{"compound": "Nb₄Co₂C", "space_group": "Fd3̄m", "method": "r²SCAN", "net magnetization [μ_B/atom]": 0.51}
{"compound": "PbVBr₄", "space_group": "C2/m", "method": "r²SCAN+U+rVV10", "net magnetization [μ_B/atom]": 0.50}
{"compound": "LaFe₉Si₄", "space_group": "I4/mcm", "method": "r²SCAN", "net magnetization [μ_B/atom]": 1.55}
{"compound": "Gd₂YTaO₇", "space_group": "Cmcm", "method": "r²SCAN", "net magnetization [μ_B/atom]": 0.00}
{"compound": "Na₄NpO₂(CO₃)₃", "space_group": "Cc", "method": "r²SCAN+U", "net magnetization [μ_B/atom]": 0.05}
{"compound": "K₃AmF₇", "space_group": "Cm", "method": "r²SCAN", "net magnetization [μ_B/atom]": 0.45}
{"compound": "MnNi₁₄Pt", "space_group": "Amm2", "method": "r²SCAN", "net magnetization [μ_B/atom]": 0.89}
{"compound": "WNi2Ir2", "space_group": "C2/m", "method": "r²SCAN", "net magnetization [μ_B/atom]": 0.14}
{"compound": "Tl₄CrI₆", "space_group": "Cccm", "method": "r²SCAN+U+rVV10", "net magnetization [μ_B/atom]": 0.00}
{"compound": "Na₂BaCuF₈", "space_group": "P1̄", "method": "r²SCAN", "net magnetization [μ_B/atom]": 0.00}
{"compound": "C36 MgNi2", "space_group": "P63/mmc", "method": "r²SCAN", "net magnetization [μ_B/atom]": 0.18}
{"compound": "YCo₄Ge", "space_group": "Cmmm", "method": "r²SCAN", "net magnetization [μ_B/atom]": 0.00}
{"compound": "Sc₂NiP", "space_group": "P2₁/m", "method": "r²SCAN", "net magnetization [μ_B/atom]": 0.00}
{"compound": "NaNpCl4", "space_group": "Imma", "method": "r²SCAN+rVV10", "net magnetization [μ_B/atom]": 0.00}
{"compound": "Y13Mg2", "space_group": "P-1", "method": "r²SCAN", "net magnetization [μ_B/atom]": 0.00}
{"compound": "Ni₃PtO", "space_group": "Pm3̄m", "method": "r²SCAN", "net magnetization [μ_B/atom]": 0.21}